Crystal & Space group & Case & Theory & Formation energy E_f [eV] \\
\hline
AlCo₃Ti₂ & P4/mmm, no. 123 & neutral aluminum antisite on the titanium site (AlTi), 24 atoms per supercell, pure elements as reference & r²SCAN & -0.37 \\